{"compound": "Al1 Pd4 Ti1", "space_group": "C2/m, no. 12", "method": "r²SCAN", "quadrupole coupling size (Al) [MHz]": 3.78, "highest NQR line (Al) [MHz]": 1.11}
{"compound": "Br6 Cd2 Co1", "space_group": "P3̄1m, no. 162", "method": "HSE06", "theoretical band gap [eV]": 3.6}
{"compound": "Tl2Ag2TeS4", "space_group": "C2/m", "method": "r²SCAN", "distance to the next valence band [eV]": 0.03}
{"compound": "Al1 Hf2 Rh3", "space_group": "P3̄m1, no. 164", "method": "r²SCAN", "absorption of a small sphere in water (400 to 700 nm) [μm²/μm³]": 15, "absorption of a small sphere in water (700 to 1350 nm) [μm²/μm³]": 6.9}
{"compound": "Au1 C2 Ge1 Ti4", "space_group": "P6̄m2, no. 187", "method": "r²SCAN", "electrons per atom (filled shells, Ti 3d)": 2.8, "band centre from the Fermi level (filled shells, Ti 3d) [eV]": -2.47, "electrons per atom (filled shells, Au 5d)": 9.6, "band centre from the Fermi level (filled shells, Au 5d) [eV]": -4.73, "electrons per atom (filled shells, Ge 4s)": 1.5, "band centre from the Fermi level (filled shells, Ge 4s) [eV]": -8.68}
{"compound": "Mg1 Ru1 Zn2", "space_group": "P4/mmm, no. 123", "method": "r²SCAN", "reflectance (450 nm) [%]": 41, "reflectance (550 nm) [%]": 39, "reflectance (633 nm) [%]": 41, "reflectance (650 nm) [%]": 43}
{"compound": "Pd3 Zn1", "space_group": "Pmmn, no. 59", "method": "r²SCAN", "reflectance (450 nm) [%]": 55, "reflectance (550 nm) [%]": 60, "reflectance (633 nm) [%]": 62, "reflectance (650 nm) [%]": 62}
{"compound": "C1 Co1 Sc2 Zn1", "space_group": "P4/mmm, no. 123", "method": "r²SCAN", "mean Bader charge (Sc) [e]": 1.59, "mean Bader charge (Co) [e]": -0.24, "mean Bader charge (Zn) [e]": -1.20, "mean Bader charge (C) [e]": -1.74}
{"compound": "Al1 Te4 Y5", "space_group": "I4/m, no. 87", "method": "r2SCAN+rVV10", "mean interband ε2 from 800 to 2500 nm": 10}
{"compound": "CaCuAg", "space_group": "P-6m2", "method": "r²SCAN", "theoretical band gap [eV]": 0.0}
{"compound": "Ni6PtSb", "space_group": "P-6m2", "method": "r²SCAN", "nearest neighbours (Ni–Ni) [Å]": 2.46, "nearest neighbours (Ni–Pt) [Å]": 2.58, "nearest neighbours (Ni–Sb) [Å]": 2.58}
{"compound": "nickel tetrafluoride (NiF₄)", "space_group": "C2/m, no. 12", "method": "r2SCAN+U+rVV10 shifted to the HSE06 gap", "refractive index at 589 nm (at 31° from a)": 1.42, "refractive index at 589 nm (along b)": 1.43, "refractive index at 589 nm (at 23° from c)": 1.62}
{"compound": "Al1 Cs1 F6 Rb1", "space_group": "P3m1, no. 156", "method": "r²SCAN", "theoretical band gap [eV]": 0.0}
{"compound": "Al1 C2 Si1 V4", "space_group": "P6̄m2, no. 187", "method": "r²SCAN", "resistivity times mean free path along worst axis [×10⁻¹⁶ Ω m²]": 61.5}
{"compound": "O1 Sc2 Si2 Y2", "space_group": "I4/mmm, no. 139", "method": "r²SCAN", "interband ε2 (0.5 eV)": 39, "interband ε2 (0.75 eV)": 21, "interband ε2 (1 eV)": 15, "interband ε2 (1.25 eV)": 13, "interband ε2 (1.5 eV)": 14, "interband ε2 (2 eV)": 16}
{"compound": "Al2 Mg1 Y1", "space_group": "P4/mmm, no. 123", "method": "r²SCAN", "absorption of a small sphere in water (400 to 700 nm) [μm²/μm³]": 13, "absorption of a small sphere in water (700 to 1350 nm) [μm²/μm³]": 5.6}